Calculated properties

cubic CoCu₁₂ (space group Im3̄, #204), (111) face
functional: GGA-PBEsol
surface energy: 1.73 J/m2

hexagonal Mg₂CuZn₃ (space group P6₃/mmc, #194), (202̄3) face
functional: r²SCAN
surface energy: 1.23 J/m2

tetragonal Sr₃Al₁₀Si₂ (space group I4/mmm, #139), (116) face
functional: r²SCAN
surface energy: 0.71 J/m2

tetragonal tin monoxide, (001) face
functional: r2SCAN+rVV10
surface energy: 0.26 J/m2

orthorhombic Sr₂Al₂S₅ (space group Cmcm, #63), (110) face
functional: r²SCAN
surface energy: 0.28 J/m2

Ca2HfO4 (space group Pbca), (100) surface
functional: r²SCAN
surface energy: 1.09 J/m2

tetragonal HfPt₅Si (space group P4/mmm, #123), (112) face
functional: r²SCAN
surface energy: 1.59 J/m2

MgZn2O3 (space group P61), (11-21) surface
functional: r²SCAN
surface energy: 1.46 J/m2